DFT results

crystal; theory; remark; substitutional tungsten energy relative to the most stable tungsten state there [eV]; excess energy of the W_Ru–V_Ru defect complex over the most favorable W state there [eV]; W interstitial(cy) energy relative to the W ground-state configuration there [eV]
W diffusion along the Σ13 (31-40)[0001] symmetric tilt grain boundary in hcp Ru; GGA-PBEsol; the same calculation in r2SCAN missed its lab check; 0.00; 1.50; 2.45